| compound | space group | case | theory | result |
|---|---|---|---|---|
| At2Cl2Cs2Pb | I4/mmm | - | DFT (r2SCAN) | volume per atom 45.6 A^3/atom |
| GeNi2Zr | P6_3/mmc | +0.8% biaxial strain in the (0001) plane | DFT (r2SCAN) | electronic DOS in a window of about ±0.2 eV centered on the Fermi energy 0.678 states/eV per atom; strain energy 1.913 meV per atom; mean in-plane stress σ∥ (positive = tensile) 2.848 GPa |
| AsBr2SbSr4 | I-4m2 | - | AM05 | volume per atom 34.2 A^3/atom |
| Ge3Nb2Zr2 | C2/m | +0.75% biaxial strain in the (001) plane | r²SCAN+SOC | electronic DOS in a window of about ±0.2 eV centered on the Fermi energy 0.409 states/eV per atom |